M-phase (P21/c) ZrO₂ (1̄11) film with 8 layers of metal ions and vacuum on both sides, adsorbate density 4 H₂O/44 Å² on each face by r2SCAN+rVV10 (remark: not checked against measurements) → surface stress along the cell's 6.76 Å edge (positive if tensile) 1.25 N/m, surface stress perpendicular to the cell's 6.76 Å edge (positive if tensile) 1.64 N/m, magnitude of the shear surface stress along the cell's 6.76 Å edge 0.08 N/m